We ran HSE06 hybrid DFT on a (100)-oriented surface of KP (potassium monophosphide) (space group P2$_{1}$2$_{1}$2$_{1}$) (9.0-Å-thick slab) and found that its calculated band gap is 0.4 eV. We ran HISS+SOC on a nanosheet of Pt$_{4}$S$_{3}$Se$_{3}$Te$_{2}$ (space group Cm) (number of layers: 2) and found that its calculated band gap is 0.3 eV.